First-principles data

## a-InGaZnO4 (cooling rate 3 K/ps), H atom (neighbours Zn at 1.69 Å (which has 3 O), Zn at 1.87 Å (4 O), In at 2.18 Å (5 O); nearest O at 2.42 and 2.58 Å) at interstitial H (charge -1; as H on metal; nearest metals Zn at 1.7 Å, Zn at 1.9 Å, In at 2.2 Å, Ga at 2.7 Å and Ga at 3.1 Å)
r2SCAN results
remark: such values missed their lab check, which had only other elements; a learned potential made the glass; usually not the lowest form at this charge; includes a lasting rearrangement of the glass
quadrupole coupling C_Q of ²H: 0.041 MHz
field-gradient asymmetry η: 0.73